DFT results

The (010) facet of iridium nickel silicide (IrNiSi2) (space group Pmc21) (6.0 Å slab) was studied in r2SCAN (remark: doubtful: it includes the strain energy of another functional's geometry), where its surface energy equals 2.88 J/m2.

indium aluminum phosphide (In3AlP4) (space group I-42m) was studied in PBEsol, where its volume equals 24.0 Å³/atom.

Within PBEsol, O substituting for H (site 3 of 3) in Ba2CuH6 (space group Cmce) (4.17% O) is found to have a density of states within about 0.4 eV of the Fermi level of 0.168 states/eV per atom.

An atomically thin sheet of cadmium lead bromide (CdPb2Br6) was studied in PBEsol, where its electron affinity equals 3.89 eV.